Computed values

compound & symmetry & case & method & remark & result \\
\hline
Sr5Si2N6 & C2/c & electrons & r2SCAN + spin-orbit coupling & - & maximum PF/τ at 900 K 12 ×10¹⁰ W/(m K² s) \\
BaSrGe & Pnma, #62 & n-type carriers & HSE06 + spin-orbit coupling & - & maximum PF/τ at 600 K 7.9 ×10¹⁰ W/(m K² s); maximum PF/τ at 900 K 17 ×10¹⁰ W/(m K² s) \\
ZrCuSiP & P4/nmm, #129 & n-type carriers & HSE06 + spin-orbit coupling & - & maximum PF/τ at 600 K 2.5 ×10¹⁰ W/(m K² s) \\
Sr4Bi2S & Cmce & electrons & HSE06 + spin-orbit coupling & - & peak τ-scaled power factor σS²/τ at 900 K under the constraint abs(S) ≥ 100 μV K⁻¹ 11 ×10¹⁰ W/(m K² s) \\
Bi4Te3Se3 & R3m & electrons & r2SCAN + spin-orbit coupling & The undoped crystal's own electrons and holes change the coefficient by 10 μV/K or more up to 10¹⁹ per cm³ at 300 K, up to 10¹⁹ at 600 K and up to 10²⁰ at 900 K, and the second set's often at heavier doping and lower temperature too. Those values, of which some even have their sign reversed, hang on the gap, and on giving electrons and holes the same relaxation time. r2SCAN usually makes a gap too narrow. HSE06 gives these bands a gap of 0.17 eV & peak τ-scaled power factor σS²/τ at 600 K under the constraint abs(S) ≥ 100 μV K⁻¹ 5.3 ×10¹⁰ W/(m K² s); peak τ-scaled power factor σS²/τ at 900 K under the constraint abs(S) ≥ 100 μV K⁻¹ 13 ×10¹⁰ W/(m K² s) \\
NiO2 & R-3m & holes & HSE06 + spin-orbit coupling & - & maximum PF/τ at 300 K 26 ×10¹⁰ W/(m K² s); maximum PF/τ at 600 K 48 ×10¹⁰ W/(m K² s); maximum PF/τ at 900 K 63 ×10¹⁰ W/(m K² s) \\
AgMgGaF6 & P-31c, #163 & valence-band holes & HSE06 + spin-orbit coupling & The holes are so heavy that they may hop rather than move in bands, which the calculation assumes & maximum PF/τ at 300 K 20 ×10¹⁰ W/(m K² s) \\
MgCd4S5 & R3m, #160 & valence-band holes & r2SCAN + spin-orbit coupling & - & maximum PF/τ at 600 K 23 ×10¹⁰ W/(m K² s); maximum PF/τ at 900 K 44 ×10¹⁰ W/(m K² s) \\
Ag2In2SiSe6 & Cc & holes & r2SCAN + spin-orbit coupling & The undoped crystal's own electrons and holes change the coefficient by 10 μV/K or more up to 10¹⁸ per cm³ at 900 K, and the second set's often at heavier doping and lower temperature too. Those values hang on the gap, and on giving electrons and holes the same relaxation time. r2SCAN usually makes a gap too narrow. HSE06 gives these bands a gap of 1.41 eV & peak τ-scaled power factor σS²/τ at 300 K under the constraint abs(S) ≥ 100 μV K⁻¹ 6.3 ×10¹⁰ W/(m K² s) \\
BiTeO4 & Cc, #9 & n-type carriers & HSE06 + spin-orbit coupling & - & peak τ-scaled power factor σS²/τ at 300 K under the constraint abs(S) ≥ 100 μV K⁻¹ 12 ×10¹⁰ W/(m K² s) \\
Ba2YInTe5 & Cmc21 & electrons & r2SCAN + spin-orbit coupling & The undoped crystal's own electrons and holes change the coefficient by 10 μV/K or more up to 10¹⁸ per cm³ at 900 K, and the second set's often at heavier doping and lower temperature too. Those values hang on the gap, and on giving electrons and holes the same relaxation time. r2SCAN usually makes a gap too narrow. HSE06 gives these bands a gap of 1.14 eV & peak τ-scaled power factor σS²/τ at 300 K under the constraint abs(S) ≥ 100 μV K⁻¹ 3.8 ×10¹⁰ W/(m K² s) \\
Tl3SbS4 & P-1, #2 & valence-band holes & r2SCAN + spin-orbit coupling & - & maximum PF/τ at 900 K 27 ×10¹⁰ W/(m K² s) \\
RbZn(HSeO3)2Br & P2/c, #13 & n-type carriers & r2SCAN + spin-orbit coupling & - & maximum PF/τ at 900 K 19 ×10¹⁰ W/(m K² s) \\
Bi6GeSe10 & R-3m, #166 & n-type carriers & r2SCAN + spin-orbit coupling & The undoped crystal's own electrons and holes change the coefficient by 10 μV/K or more up to 10¹⁸ per cm³ at 300 K, up to 10¹⁹ at 600 K and up to 10¹⁹ at 900 K, and the second set's often at heavier doping and lower temperature too. Those values hang on the gap, and on giving electrons and holes the same relaxation time. r2SCAN usually makes a gap too narrow. HSE06 gives these bands a gap of 0.18 eV & peak τ-scaled power factor σS²/τ at 300 K under the constraint abs(S) ≥ 100 μV K⁻¹ 1.4 ×10¹⁰ W/(m K² s); peak τ-scaled power factor σS²/τ at 600 K under the constraint abs(S) ≥ 100 μV K⁻¹ 5.0 ×10¹⁰ W/(m K² s) \\
Zn3In2S6 & P3m1, #156 & n-type carriers & r2SCAN + spin-orbit coupling & The undoped crystal's own electrons and holes change the coefficient by 10 μV/K or more up to 10¹⁸ per cm³ at 600 K and up to 10¹⁹ at 900 K, and the second set's often at heavier doping and lower temperature too. Those values hang on the gap, and on giving electrons and holes the same relaxation time. r2SCAN usually makes a gap too narrow. HSE06 gives these bands a gap of 0.74 eV & peak τ-scaled power factor σS²/τ at 300 K under the constraint abs(S) ≥ 100 μV K⁻¹ 1.6 ×10¹⁰ W/(m K² s); peak τ-scaled power factor σS²/τ at 600 K under the constraint abs(S) ≥ 100 μV K⁻¹ 3.9 ×10¹⁰ W/(m K² s); peak τ-scaled power factor σS²/τ at 900 K under the constraint abs(S) ≥ 100 μV K⁻¹ 20 ×10¹⁰ W/(m K² s) \\
rankinite (tricalcium disilicate) & - & valence-band holes & HSE06 + spin-orbit coupling & - & maximum PF/τ at 900 K 9.4 ×10¹⁰ W/(m K² s) \\
WMo3Te6Se2 & P-6m2, #187 & valence-band holes & r2SCAN + spin-orbit coupling & The undoped crystal's own electrons and holes change the coefficient by 10 μV/K or more up to 10¹⁹ per cm³ at 600 K and up to 10²⁰ at 900 K, and the second set's often at heavier doping and lower temperature too. Those values, of which some even have their sign reversed, hang on the gap, and on giving electrons and holes the same relaxation time. r2SCAN usually makes a gap too narrow & maximum PF/τ at 300 K 6.8 ×10¹⁰ W/(m K² s); maximum PF/τ at 600 K 15 ×10¹⁰ W/(m K² s); maximum PF/τ at 900 K 29 ×10¹⁰ W/(m K² s) \\
ZnO & P63mc & holes & HSE06 + spin-orbit coupling & - & maximum PF/τ at 300 K 12 ×10¹⁰ W/(m K² s); maximum PF/τ at 600 K 33 ×10¹⁰ W/(m K² s); maximum PF/τ at 900 K 53 ×10¹⁰ W/(m K² s) \\
Tl6TeO12 & R-3, #148 & valence-band holes & HSE06 + spin-orbit coupling & The holes are so heavy that they may hop rather than move in bands, which the calculation assumes & maximum PF/τ at 300 K 9.2 ×10¹⁰ W/(m K² s); maximum PF/τ at 600 K 11 ×10¹⁰ W/(m K² s); maximum PF/τ at 900 K 11 ×10¹⁰ W/(m K² s) \\
CaSn4Se5 & Immm, #71 & valence-band holes & HSE06 + spin-orbit coupling & - & peak τ-scaled power factor σS²/τ at 900 K under the constraint abs(S) ≥ 100 μV K⁻¹ 33 ×10¹⁰ W/(m K² s) \\
Bi14Mo5O36 & C2, #5 & valence-band holes & r2SCAN + spin-orbit coupling & The holes are so heavy that they may hop rather than move in bands, which the calculation assumes & maximum PF/τ at 600 K 4.0 ×10¹⁰ W/(m K² s); maximum PF/τ at 900 K 4.9 ×10¹⁰ W/(m K² s) \\
Ca4GeN4 & P21/c, #14 & valence-band holes & r2SCAN + spin-orbit coupling & - & maximum PF/τ at 300 K 7.1 ×10¹⁰ W/(m K² s); maximum PF/τ at 600 K 9.6 ×10¹⁰ W/(m K² s); maximum PF/τ at 900 K 10 ×10¹⁰ W/(m K² s) \\
CaCuTeF & P4/nmm, #129 & n-type carriers & HSE06 + spin-orbit coupling & - & maximum PF/τ at 300 K 19 ×10¹⁰ W/(m K² s); maximum PF/τ at 600 K 56 ×10¹⁰ W/(m K² s); maximum PF/τ at 900 K 91 ×10¹⁰ W/(m K² s) \\
K5AuP2 & P63/mmc, #194 & n-type carriers & r2SCAN + spin-orbit coupling & The undoped crystal's own electrons and holes change the coefficient by 10 μV/K or more up to 10¹⁸ per cm³ at 900 K, and the second set's often at heavier doping and lower temperature too. Those values hang on the gap, and on giving electrons and holes the same relaxation time. r2SCAN usually makes a gap too narrow. HSE06 gives these bands a gap of 1.23 eV & peak τ-scaled power factor σS²/τ at 900 K under the constraint abs(S) ≥ 100 μV K⁻¹ 14 ×10¹⁰ W/(m K² s) \\